Simulation summary

Cl$_3$O$_2$Re [Pnnm, orthorhombic] / r2SCAN+rVV10 / mean Bader charge (Re) 2.63 e / mean Bader charge (O) -0.67 e / mean Bader charge (Cl) -0.43 e
P$_3$Th$_2$Y [Immm, orthorhombic] / r2SCAN / mean Bader charge (Y) 1.80 e / mean Bader charge (Th) 1.93 e / mean Bader charge (P) -1.89 e